Simulation summary

At the r2SCAN meta-GGA level, ScZr2Ru3 (space group P-3m1) shows an interband ε2 (0.5 eV) of 17, an interband ε2 (0.75 eV) of 17, an interband ε2 (1 eV) of 9.4, an interband ε2 (1.25 eV) of 16, an interband ε2 (1.5 eV) of 30 and an interband ε2 (2 eV) of 20.